## Ni(001)/rhombohedral trifluoride-type AlF₃(101̄0) interface
r2SCAN+rVV10 results
remark: this method failed a lab check: a work of adhesion's change between two substrates
work of separation: 0.24 J/m²
work of adhesion (at most twice the metal's surface energy): 0.24 J/m²
contact angle: 157 degrees

## R-3m RbNdS2(0001) on Fm-3m HfO2(111)
r2SCAN+rVV10 results
work of separation: 0.18 J/m²
shortest distance across: 3.00 Å
interface dipole: -0.83 eV

## AlGaAs₂(112) (P4̄m2) [zincblende (110)] covered by MoSe₂(0001) (P6₃/mmc)
r2SCAN+rVV10 results
work of separation: 0.26 J/m²
shortest distance across: 3.52 Å
interface dipole: 0.02 eV

## PtSb(101̄1) (P6₃/mmc) covered by Pt₂B(0001) (P6₃/mmc)
r2SCAN+rVV10 results
work of separation: 2.78 J/m²
shortest distance across: 2.57 Å
contact potential: 0.37 eV

## CaF₂(111) (Fm3̄m) covered by Ho₂O₂Se(0001) (P3̄m1)
r2SCAN+rVV10 results
work of separation: 1.77 J/m²
shortest distance across: 2.25 Å
interface dipole: 0.17 eV

## V₂AlC(0001) (P6₃/mmc) covered by NbP(101) (I4₁md)
r2SCAN+rVV10 results
work of separation: 4.65 J/m²
shortest distance across: 2.13 Å
contact potential: 0.66 eV

## Zn(0001) on Ti-ended Ti5Si3(10−11) (Mn5Si3 structure)
r2SCAN+rVV10 results
remark: this method failed its lab check
work of separation: 2.61 J/m²
work of adhesion (at most twice the metal's surface energy): 1.15 J/m²
contact angle: 0 degrees

## La₂O₃(0001) (P3̄m1) covered by W(111) (Im3̄m)
r2SCAN+rVV10 results
remark: this method failed a lab check: work of separation
work of separation: 1.91 J/m²

## P6/mmm LaCu2(10-10) on F-43m ScNiBi(110)
r2SCAN+rVV10 results
remark: this method failed a lab check: work of separation
work of separation: 2.36 J/m²

## Ir(111)/scheelite-type CaMoO₄(112) interface
r2SCAN+rVV10 results
remark: this method failed a lab check: a work of adhesion's change between two substrates
work of separation: 0.82 J/m²
work of adhesion (at most twice the metal's surface energy): 0.82 J/m²
contact angle: 136 degrees

## CaMg₂Sb₂(0001) (P3̄m1) covered by HfW₂(111) (Fd3̄m)
r2SCAN+rVV10 results
remark: this method failed a lab check: work of separation
work of separation: 2.68 J/m²

## CaF₂(110) (Fm3̄m) covered by TaB₂(101̄1) (P6/mmm)
r2SCAN+rVV10 results
remark: this method failed a lab check: work of separation
work of separation: 0.70 J/m²

## Cr(110)/V-terminated 211 MAX-type V₂AlC(0001) interface
r2SCAN+rVV10 results
work of separation: 5.06 J/m²
work of adhesion (at most twice the metal's surface energy): 5.06 J/m²
contact angle: 52 degrees
spacing: 2.25 Å

## P21/m ZrSe3(001) on Fm-3m SrSe(100)
r2SCAN+rVV10 results
work of separation: 0.34 J/m²
shortest distance across: 3.38 Å
interface dipole: 0.29 eV

## Al₄CO₄(010) (Cmc2₁) covered by SrGa₄(101) (I4/mmm)
r2SCAN+rVV10 results
remark: this method failed a lab check: work of separation
work of separation: 0.96 J/m²

## Si(100) (Fd3̄m) covered by SrSb₂O₆(101̄2) (P3̄1m)
r2SCAN+rVV10 results
work of separation: 2.34 J/m²
shortest distance across: 1.64 Å
interface dipole: -0.21 eV

## SrHfO₃(001) (Pnma) covered by AlGaAs₂(100) (P4̄m2) [zincblende (110)]
r2SCAN+rVV10 results
work of separation: 1.87 J/m²
shortest distance across: 1.78 Å
interface dipole: 2.12 eV

## Sn(100)/matlockite-type LaOBr(001) interface
r2SCAN+rVV10 results
remark: this method failed a lab check: a work of adhesion's change between two substrates
work of separation: 0.29 J/m²
work of adhesion (at most twice the metal's surface energy): 0.29 J/m²
contact angle: 121 degrees

## Fm-3m Rh(111) on P-4m2 InGaP2(100) [zincblende (110)]
r2SCAN+rVV10 results
remark: this method failed a lab check: work of separation
work of separation: 3.06 J/m²

## Au(111) on Ta2C(01−11) (anti-CdI2 structure)
r2SCAN+rVV10 results
work of separation: 2.92 J/m²
work of adhesion (at most twice the metal's surface energy): 2.45 J/m²
contact angle: 0 degrees
spacing: 2.20 Å

## Nb₃Ge(111) (Pm3̄n) covered by NiMnSb(111) (F4̄3m)
r2SCAN+rVV10 results
work of separation: 3.23 J/m²
shortest distance across: 2.61 Å
contact potential: -0.27 eV

## Si₃N₄(101̄0) (P31c) covered by AlInN₂(100) (Pmc2₁) [wurtzite (11-20)]
r2SCAN+rVV10 results
work of separation: 3.30 J/m²
shortest distance across: 1.65 Å
interface dipole: -0.48 eV

## Rb₂Se₃(010) (Cmc2₁) covered by LiTl(100) (Pm3̄m)
r2SCAN+rVV10 results
remark: this method failed a lab check: work of separation
work of separation: 1.06 J/m²

## Pt(111)/FeB-type HfSi(210) interface
r2SCAN+rVV10 results
remark: this method failed its lab check
work of separation: 4.76 J/m²
work of adhesion (at most twice the metal's surface energy): 4.20 J/m²
contact angle: 0 degrees

## Fm-3m MgSe(100) on P63/mmc WSe2(0001)
r2SCAN+rVV10 results
work of separation: 0.30 J/m²
shortest distance across: 3.64 Å
interface dipole: -0.13 eV

## NdZn(100) (Pm3̄m) covered by Ta(100) (Im3̄m)
r2SCAN+rVV10 results
work of separation: 3.45 J/m²
shortest distance across: 2.64 Å
contact potential: -0.09 eV

## Cs₂S(001) (Pnma) covered by Li₃NbO₄(100) (I4̄3m)
r2SCAN+rVV10 results
work of separation: 0.41 J/m²
shortest distance across: 2.61 Å
interface dipole: 1.34 eV

## CuPd(110)/MoN-terminated δ-MoN-type MoN(112̄0) interface
r2SCAN+rVV10 results
work of separation: 3.19 J/m²
work of adhesion (at most twice the metal's surface energy): 3.19 J/m²
contact angle: 51 degrees
spacing: 2.11 Å

## CoAl(110)/rock salt-type BaO(001) interface
r2SCAN+rVV10 results
remark: this method failed a lab check: a work of adhesion's change between two substrates
work of separation: 0.91 J/m²
work of adhesion (at most twice the metal's surface energy): 0.91 J/m²
contact angle: 131 degrees

## Ga₂AsP(100) (P4̄m2) [zincblende (110)] covered by LaN(100) (Fm3̄m)
r2SCAN+rVV10 results
work of separation: 1.04 J/m²
shortest distance across: 1.96 Å
interface dipole: -2.37 eV

## BaZnOS(110) (Cmcm) covered by InSb(110) (F4̄3m)
r2SCAN+rVV10 results
work of separation: 0.87 J/m²
shortest distance across: 2.20 Å
interface dipole: 0.55 eV

## As₂Te₃(001) (C2/m) covered by ZrO₂(111) (Fm3̄m)
r2SCAN+rVV10 results
work of separation: 0.30 J/m²
shortest distance across: 2.74 Å
interface dipole: 0.13 eV